{"formula": "orthorhombic KCuHfS3", "sg": "No. 63", "case": "gap: HSE06, wavelength: 589, thickness: 500", "xc": "r²SCAN with independent particles and HSE06's gap", "variation of the optical absorption onset with polarisation [eV]": 0.81, "optical absorption coefficient α at 589 nm [per μm]": 1.89, "maximum theoretical power conversion efficiency (PCE) of a solar absorber layer 500 nm thick [%]": 24.6, "high-frequency dielectric constant ε∞ in the independent-particle approximation": 6.45}
{"formula": "GaAlSb2", "sg": "R3m", "case": "gap: own, wavelength: 589, thickness: 500", "xc": "r²SCAN with independent particles and HSEsol's gap", "variation of the optical absorption onset with polarisation [eV]": 0.13, "optical absorption coefficient α at 589 nm [per μm]": 4.86, "maximum theoretical power conversion efficiency (PCE) of a solar absorber layer 500 nm thick [%]": 27.6, "high-frequency dielectric constant ε∞ in the independent-particle approximation": 11.60}
{"formula": "Mg3FeO4", "sg": "C2/m", "case": "gap: HSE06, wavelength: 589, thickness: 500", "xc": "r²SCAN+U with independent particles and HSE06's gap", "variation of the optical absorption onset with polarisation [eV]": 0.06, "optical absorption coefficient α at 589 nm [per μm]": 0.00, "maximum theoretical power conversion efficiency (PCE) of a solar absorber layer 500 nm thick [%]": 1.3, "high-frequency dielectric constant ε∞ in the independent-particle approximation": 3.31, "Abbe value": 38.1}
{"formula": "cubic Rb2LiSbCl6", "sg": "No. 225", "case": "gap: G0W0, wavelength: 589, thickness: 500", "xc": "r²SCAN with independent particles and G0W0's gap", "variation of the optical absorption onset with polarisation [eV]": 0.00, "optical absorption coefficient α at 589 nm [per μm]": 0.00, "maximum theoretical power conversion efficiency (PCE) of a solar absorber layer 500 nm thick [%]": 0.0, "high-frequency dielectric constant ε∞ in the independent-particle approximation": 3.15, "Abbe value": 30.3}
{"formula": "wolframite-type ScTaO4", "sg": "P2/c", "case": "gap: HSE06, wavelength: 265, thickness: 500", "xc": "r²SCAN with independent particles and HSE06's gap", "variation of the optical absorption onset with polarisation [eV]": 0.11, "optical absorption coefficient α at 265 nm [per μm]": 0.00, "maximum theoretical power conversion efficiency (PCE) of a solar absorber layer 500 nm thick [%]": 0.0, "high-frequency dielectric constant ε∞ in the independent-particle approximation": 4.34, "Abbe value": 36.5}
{"formula": "tetragonal barium molybdate(VI)", "case": "gap: HSE06, wavelength: 589, thickness: 500", "xc": "r²SCAN+U with independent particles and HSE06's gap", "variation of the optical absorption onset with polarisation [eV]": 0.03, "optical absorption coefficient α at 589 nm [per μm]": 0.00, "maximum theoretical power conversion efficiency (PCE) of a solar absorber layer 500 nm thick [%]": 0.0, "high-frequency dielectric constant ε∞ in the independent-particle approximation": 3.74, "Abbe value": 32.9}
{"formula": "cubic elpasolite cesium sodium yttrium fluoride", "case": "gap: HSE06, wavelength: 193, thickness: 500", "xc": "r²SCAN+rVV10 with independent particles and HSE06's gap", "variation of the optical absorption onset with polarisation [eV]": 0.00, "optical absorption coefficient α at 193 nm [per μm]": 0.00, "maximum theoretical power conversion efficiency (PCE) of a solar absorber layer 500 nm thick [%]": 0.0, "high-frequency dielectric constant ε∞ in the independent-particle approximation": 2.28, "Abbe value": 89.3}